Computed values

Within r²SCAN+rVV10, the reaction [C2H3O2]* + MoCl5 → Cl* + [C2H3O2]MoCl4 at a full inhibitor layer of acetic acid (bound by AcOH + OH* → C2H3O2* + H2O; 0.7 per nm²) on methylated a-SiO2 representing SiOCH, with surface densities of 2.8 nm⁻² for Si-CH3 and 1.4 nm⁻² for OH (surface cell area 1.45 nm²) (remark: not checked against measurements; from a constrained structure, not a true saddle; one patch of a glass that a learned potential made; the slab may have a lower form) is found to have a TS energy relative to separated reactants of 0.68 eV and a barrier height measured from the adsorbed state of 1.18 eV.
a free-standing (100) film of 6 cation layers cut from brookite (Pbca) TiO2 (indexed on a 9.2 × 5.4 × 5.1 Å cell, at +2% biaxial strain, bare) was studied in one-shot HSE06 on r²SCAN+rVV10 orbitals and geometries (remark: not checked against measurements; one-shot gaps come out too wide in this compound; the k-mesh can miss a band edge), where its average bulk-based EA of the two surfaces equals 4.54 eV.
Within PBEsol ΔSCF on r²SCAN+rVV10 geometries, a Ru atom (in C12H13Ru; bonded to 7 C, and to 2 Al and Ru of the surface) of reacted (benzene)(1,3-cyclohexadiene)ruthenium (split into C12H13Ru (on Al and Ru) and H (on Ru)) on clean RuAl(110) surface (θ = 1.00 nm⁻²) (remark: not checked against measurements; other products may be lower; less sure for a transition metal in a compound) is found to have a core-level Ru 3d5/2 binding-energy shift (relative to Ru bonded to 10 C in gaseous Ru(C6H6)(chd), after adding the adsorbate-free surface's work function) of -0.75 eV.
dissociative electron attachment to gas-phase Si(O)HBr yielding O⁻ and SiHBr was studied in CCSD(T)//ωB97X-D3(BJ) (remark: not checked against measurements), where its thermodynamic energy threshold E_thr at 0 K equals 4.59 eV.
gaseous Ti(OH)⁻ (triplet, anion of: hydroxotitanium) was studied in B2GP-PLYP-D3(BJ)//ωB97X-D3(BJ) (remark: the singlet is spin-contaminated, so the true gap is probably about twice this), where its E(singlet) − E(triplet) equals 0.45 eV.
A Ga atom (bonded to 4 O; 2.88 Å from the defect) at an O vacancy (charge 0; the missing O was bonded to 2 In and 1 Ga; nearest metals In at 1.9 Å, In at 2.0 Å, Ga at 2.9 Å, Zn at 3.9 Å and Zn at 4.0 Å) in InGaZnO4 (amorphous, low density, 5.53 g/cm³) was studied in r²SCAN (remark: such values missed their lab check; a learned potential made the glass), where its ⁷¹Ga QCC (C_Q) equals 32.7 MHz and its electric field gradient asymmetry parameter equals 0.08.
An O atom (bonded to 2 In and 1 Ga; 3.45 Å from the defect) at an O vacancy holding one H (charge +1; as H on metal; the missing O was bonded to 3 In and 1 Ga; nearest metals In at 2.1 Å, Ga at 2.1 Å, In at 2.4 Å, In at 2.6 Å and In at 3.3 Å) in amorphous In-Ga-O with In:Ga = 2:1 was studied in LAK on r²SCAN geometries (remark: such values missed their lab check; a learned potential made the glass), where its oxygen-17 quadrupolar coupling C_Q equals 4.18 MHz.
Within RPBE, Mo(110)-supported Rh4 cluster (most favorable adsorption geometry found, cluster unreacted with the surface) (remark: the same calculation in r2SCAN+rVV10 missed its lab check) is found to have an Eb/n relative to isolated adatoms (positive = attractive) of 0.08 eV, a ΔE for detaching one adatom to infinite separation on the surface of 0.19 eV, a ΔE per atom relative to bulk metal of -0.54 eV, a binding energy per atom relative to free atoms (positive = bound) of 5.53 eV and a reaction energy for dissociation into adsorbed fragments of 2 and 2 atoms of 0.33 eV.
Within transition-state theory on optB88-vdW//r²SCAN+rVV10 (no better than guessing on published processes), the initial uptake of methoxo(methyl)bis(methylcyclopentadienyl)hafnium after the inhibitor aniline (100 Pa; a full layer wherever it stays) on bare W(110) versus amorphous Si3N4 with 4.3 NH2 and 4.3 NH per nm² (precursor at 10 Pa) (remark: r2SCAN+rVV10 missed its lab check on sticking probabilities; first steps on ideal surfaces, not a film's selectivity; one patch of a glass that a learned potential made; the slab has a lower form; this approach missed its lab check on selectivity; uptake on W(110) may be too high) is found to have a log10 of the W(110)/Si3N4 uptake rate ratio at 150 °C of 4.3, a log10 of the W(110)/Si3N4 uptake rate ratio at 250 °C of 3.6 and a log10 of the W(110)/Si3N4 uptake rate ratio at 350 °C of 3.2.
Within HSE06, interstitial Co in α-Al2O3 in R-3c (net spin 0 μB at charge +3 and 1 μB at charge +2, in a metastable form at charge +2) is found to have a generalized coordinate change ΔQ, charge states +3/+2 of 1.36 amu^½ Å and a ΔR_max between charge states +3 and +2 of 0.16 Å.
Ir(cyclo[C(CHCH3)CHCHCHCH])(chd)* dissociation on Ir(111) (forming Ir(chd)* + cyclo[C(CHCH3)CHCHCHCH]*) (chd: 1,3-cyclohexadiene) was studied in harmonic transition-state theory on optB88-vdW//rev-vdW-DF2 (remark: the same calculation in rev-vdW-DF2 missed its lab check on barriers), where its log10 of the forward rate constant in s⁻¹ at 200 °C equals 8.8, its log10 of the forward rate constant in s⁻¹ at 300 °C equals 9.8, its log10 of the forward rate constant in s⁻¹ at 400 °C equals 10.5 and its log10(k_rev/s⁻¹) at 300 °C, per site at unit coverages equals 4.2.
An O atom (bonded to 3 Ga; 3.15 Å from the defect) at an O vacancy (charge 0; the missing O was bonded to 3 Ga; nearest metals Ga at 1.1 Å, Ga at 1.7 Å, Ga at 2.6 Å, Ga at 3.1 Å and Ga at 3.5 Å) in Ga2O3 with an amorphous structure was studied in r²SCAN (remark: not checked against measurements; a learned potential made the glass; with the core hole its sign may differ), where its O 1s XPS binding energy shift (initial-state approximation) referenced to the mean of all O sites in the defect-free film equals 0.64 eV and its ΔEB(O 1s, initial state) with respect to the same site in the defect-free cell equals -0.11 eV.
Td-TaIrTe4 (structure optimized with r2SCAN, axes chosen so that c > b > a) was studied in HSE06 (remark: without dispersion, so weakly bound layers or chains may lie too far apart; its Fermi surface is small, so slight doping could change this greatly; this method found a gap on its coarse mesh, which may be false), where its Sharvin conductance per unit area through the (001) plane equals 0.00653 ×10¹⁵ S/m², its Sharvin conductance per unit area through the (100) plane equals 0.0622 ×10¹⁵ S/m², its Sharvin conductance per unit area through the (010) plane equals 0.00450 ×10¹⁵ S/m², its Sharvin conductance per unit area through the (110) plane equals 0.0595 ×10¹⁵ S/m², its Sharvin conductance per unit area through the (101) plane equals 0.0600 ×10¹⁵ S/m² and its Sharvin conductance per unit area through the (011) plane equals 0.00578 ×10¹⁵ S/m².
Within HSE06, N at an interstitial site in HfZrO4 in Pc (ordered alloy, lowest-energy configuration for each charge state) (remark: not checked against measurements) is found to have a minimum principal component of the elastic dipole tensor, charge state -1, Fermi level at the valence band maximum (positive for expansion) of 3.4 eV, an elastic dipole P_mid (intermediate eigenvalue, positive for outward expansion of the crystal), charge -1, EF = VBM of 5.1 eV and a largest eigenvalue of the defect force-dipole tensor at charge -1, with the Fermi level at the valence band edge (positive when the defect expands the lattice) of 11.9 eV.
Within HSE06 on r²SCAN geometries, an O atom (bonded to 3 In and 1 Zn at 1.98 to 2.23 Å) in amorphous In-Ga-Zn oxide (In:Ga:Zn = 3:1:2) (defect-free, quenched sample 3) (remark: such values missed their lab check; a learned potential made the glass) is found to have an oxygen-17 quadrupolar coupling C_Q of -1.88 MHz.
Within B2GP-PLYP-D3(BJ)//ωB97X-D3(BJ), the process TeH(g) + e⁻ → Te⁺(g) + H(g) + 2e⁻ (remark: not checked against measurements) is found to have a thermodynamic energy threshold E_thr at 0 K of 11.53 eV.